Simulation summary

| Crystal | Space group | Theory | Result |
|---|---|---|---|
| monoclinic PdHF6 | C2/m, no. 12 | optB88-vdW | mean atomic volume 12 Å³ per atom |
| SiCoGe | Pnma | PBEsol | density of states within about 0.4 eV of the Fermi energy 0.588 states/eV per atom |